In the lab, Al (Fm-3m) shows a mean surface energy of 1.08 J/m² (at the melting point). PET-OMAD-S (machine-learned potential) predicts that a (111)-oriented alpha-aluminum surface (t_film = 7.0 Å) has a surface energy of 0.95 J/m2.

TPSS predicts that a (11-20)-oriented ordered AlAs0.5Sb0.5 surface (R3m) (t_film = 12.7 Å) has a surface energy of 0.55 J/m2.

Experimentally, Nb (Im-3m) has a mean surface energy of 2.1 J/m² (high temperature, printed temperature unit doubtful). GGA-PBE gives a (110)-oriented body-centered cubic niobium surface (t_film = 4.6 Å) (remark: doubtful: it includes the strain energy of another functional's geometry) a surface energy of 2.19 J/m2.

revPBE gives a (010)-oriented Si2GeN4 surface (P21/m) (t_film = 7.4 Å) (remark: doubtful: it includes the strain energy of another functional's geometry) a surface energy of 2.24 J/m2.

GGA-PBEsol gives a (110)-oriented chalcopyrite cadmium germanium arsenide surface (t_film = 4.2 Å) a surface energy of 0.49 J/m2.

PW91 gives the (001) surface of rock-salt PbSe (Fm-3m) (12.2 Å film) a surface energy of 0.17 J/m2.

GGA-PBE gives a (100)-oriented ordered Pt2Ge0.5Si0.5 surface (C2/m) (t_film = 10.0 Å) (remark: doubtful: it includes the strain energy of another functional's geometry) a surface energy of 1.29 J/m2.

PET-MAD-S 1.6 (machine-learned potential) predicts that a (010)-oriented PtPdSi2 surface (Pmc21) (t_film = 6.0 Å) has a surface energy of 2.02 J/m2.

GGA-PBEsol predicts that a (001)-oriented FeB-type hafnium monosilicide surface (t_film = 12.9 Å) (remark: doubtful: it includes the strain energy of another functional's geometry) has a surface energy of 2.58 J/m2.

When Fe2O3 (R-3c) is measured, the mean surface energy is 1.35 J/m² (300 K). DFT-LDA gives the (0001) surface of ferric oxide (Fe2O3) (R-3c) (t_film = 6.6 Å) (remark: doubtful: it includes the strain energy of another functional's geometry) a surface energy of 1.76 J/m2.

GGA-PBE predicts that the (010) surface of tungsten diphosphide (WP2) (Cmc21) (t_film = 11.1 Å) has a surface energy of 1.43 J/m2.

MACE-MPA-0 (machine-learned potential) gives the (10-10) surface of wurtzite CdS (P63mc) (10.7 Å film) a surface energy of 0.29 J/m2.

RPBE gives the (11-20) surface of Ga2AlPSb2 (P3m1) (6.3 Å film) (remark: doubtful: it includes the strain energy of another functional's geometry) a surface energy of 0.38 J/m2.

GGA-PBEsol gives a (11-20)-oriented LiRh surface (P-6m2) (t_film = 3.9 Å) a surface energy of 1.78 J/m2.

GGA-PBE gives a (11-20)-oriented ordered InP0.5Sb0.5 surface (P3m1) (t_film = 6.7 Å) a surface energy of 0.35 J/m2.

GGA-PBEsol gives a (010)-oriented marcasite chromium diantimonide surface (t_film = 3.4 Å) (remark: not the ground state) a surface energy of 0.87 J/m2.